Computed values

Within r²SCAN molecular dynamics, the recoil ejection of AlF from the surface of aluminum (111) (clean starting surface, added fluorine coverage 4.8 nm⁻²) (outward normal recoil on the AlF moiety as a whole, bridging ligands shared with neighbours included, surface coordination 8 Al-Al/1 F-Al, Al 4.36 Å down from the highest atom, 0.83 nm² surface cell, 0 K, 5.486 eV, one trajectory) is found to have an attractive force drawing AlF back to the surface after 12.57 fs of 2.61 eV/Å, an attractive force drawing AlF back to the surface after 25 fs of 3.29 eV/Å, an attractive force drawing AlF back to the surface after 38.59 fs of 2.20 eV/Å, an attractive force drawing AlF back to the surface after 59.81 fs of 1.06 eV/Å, an attractive force drawing AlF back to the surface after 88.81 fs of 0.45 eV/Å and an attractive force drawing AlF back to the surface after 118.23 fs of 0.16 eV/Å.